Simulation summary

## PoTeSe4 (P2/m), [100], [010] shear strain component = +1.8%
rVV10 results
remark: without LO-TO splitting
maximum zone-center phonon frequency (no LO-TO splitting): 195 cm-1

## Pt3Au2 (R-3m)
BEEF-vdW results
formation energy from the elements: 0.04 eV atom⁻¹

## TaIrAl (I4mm)
r2SCAN+D3(BJ) results
N(E) within ~0.2 eV of EF: 0.540 states/eV per atom
Fermi-surface average of vF: 4.514 10⁵ m/s
direction-averaged Drude plasma frequency: 4.743 eV
ωp (basal plane): 4.336 eV
ħω_p,c: 5.466 eV
direction-averaged ρλ: 11.29 10⁻¹⁶ Ω m²

## CaNi2Cd (R-3m)
PBEsol results
atomic volume: 19.1 Å³ per atom